With r2SCAN, we obtain for monoclinic Y6CP2 (P21/c, No. 14) a net spin moment of 0.22 μ_B/atom.
With r2SCAN, we obtain for orthorhombic La3MgIn (Cmcm, No. 63) a net spin moment of 0.00 μ_B/atom.